Calculated properties

## BaCuCoF6 (C2, No. 5)
r²SCAN results
magnetic moment: 0.44 μB per atom